At the r2SCAN level, CaRh (Pm-3m) shows an energy of formation of -0.26 eV per atom. According to r2SCAN, ErTiSi (P4/nmm) has an energy of formation of -0.75 eV per atom. According to r2SCAN, Au3 Sc1 (No. 221) has an energy of formation of -0.50 eV per atom. At the r2SCAN level, In2 P2 Sr1 (No. 194) shows an energy of formation of -0.79 eV per atom. At the r2SCAN level, MgCo3O6 (C2/m) shows an energy of formation of -1.60 eV per atom. At the r2SCAN level, LaRhHg (P-62m) shows an energy of formation of -0.67 eV per atom. According to r2SCAN, Ca1 Ge3 Pd1 (No. 107) has an energy of formation of -0.50 eV per atom. According to r2SCAN, Co13 Ir2 (No. 2) has an energy of formation of 0.02 eV per atom. According to r2SCAN, Lu2 Mn1 Sn2 (No. 127) has an energy of formation of -0.51 eV per atom. At the optB86b-vdW level, Ba1 Hg1 (No. 221) shows an energy of formation of -0.60 eV per atom. According to r²SCAN+U, Bi2Mn2O7 (C2/m) has an energy of formation of -1.26 eV per atom. According to HSE06, half-Heusler ZrPdSn has an energy of formation of -0.95 eV per atom. According to r2SCAN, V3 W2 (No. 12) (nonmagnetic calculation) has an energy of formation of -0.07 eV per atom. According to r2SCAN, GaOF (Pnma) has an energy of formation of -2.43 eV per atom. At the r2SCAN level, Al1 B2 Co5 Sc2 (No. 127) shows an energy of formation of -0.51 eV per atom. According to r2SCAN, layered perovskite Sr₂MoO₄ has an energy of formation of -2.75 eV per atom. According to r2SCAN, LiMnH3 (Pmmn) has an energy of formation of -0.22 eV per atom. At the r2SCAN level, silicon arsenide (No. 160) shows an energy of formation of -0.11 eV per atom. At the r2SCAN level, LiMnIrH6 (Cm) shows an energy of formation of -0.35 eV per atom. At the r2SCAN level, NbGaGe (Fdd2) shows an energy of formation of -0.34 eV per atom. According to r2SCAN, Ag7 Na6 (No. 166) has an energy of formation of -0.04 eV per atom. At the r2SCAN level, Ba1 F6 Mg2 (No. 123) shows an energy of formation of -3.92 eV per atom. According to r²SCAN+U, V3MoO6 (R-3) has an energy of formation of -2.36 eV per atom. According to r2SCAN, ordered Sr₀.₅Ca₀.₅S (No. 123) has an energy of formation of -2.43 eV per atom.